Calculated properties

Q: What does ωB97M-V//r²SCAN+rVV10 give for Si2Cl6 adsorbed on hydroxylated β-Ga2O3(010) with 5.8 terminal OH and 5.8 bridging OH per nm² (coverage 0.73 per nm², reacted: split into Si2Cl5 (on O) and Cl (on Ga), 1 Si-Cl bond opened) (remark: not checked against measurements; other products may be lower)?
A: The adsorption energy of the reacted state relative to the gas-phase molecule (negative if exothermic) is -2.07 eV.